When tetragonal PbMn(SO$_{4}$)$_{2}$ (space group P4$_{3}$2$_{1}$2, tetragonal) is calculated with hybrid DFT (HSE06), the optical permittivity ε$_{opt}$ is 2.99, the refractive index is 1.73, the optical birefringence is 0.013, the reflectance R (hν < E$_{g}$) is 0.071 and the electronic polarisability is 15.1 Å³ per formula unit.